DFT (r2SCAN) predicts that rutile MnF2 (space group P42/mnm) has a calculated widest gap near the Fermi level of 2.998 eV and a calculated gap between filled and empty levels of 2.998 eV. Experiment gives MnF2 (P42/mnm) a band gap of 9.0 eV (rutile).
DFT (r2SCAN) gives neutral V$_{Zn}$ (site 1 of 2) in Zn$_{2}$CdO$_{3}$ (space group P6$_{3}$mc, no. 186) (48-atom supercell) a calculated widest gap near the Fermi level of 0.481 eV and a calculated gap between filled and empty levels of 0.048 eV.
hybrid DFT (HSE06) predicts that neutral V$_{O}$ in hexagonal GdH$_{3}$O$_{3}$ (28-atom supercell) has a calculated widest gap near the Fermi level of 4.911 eV, a calculated gap between filled and empty levels of 4.911 eV, a net spin moment of the cell of 28 μB and a largest spin moment on one atom of 6.854 μB.
DFT (r2SCAN) gives Fe2P-type BaI$_{2}$ a calculated widest gap near the Fermi level of 3.351 eV and a calculated gap between filled and empty levels of 3.351 eV.